Computed values

HSE06 predicts that ZrSnO₄ (I4₁/a, #88) (remark: doubtful: the cell and its end members may not have kept one structure) has an enthalpy of mixing ΔH_mix from the P42/nmc end members ZrO₂ and SnO₂ of -23.57 meV atom⁻¹.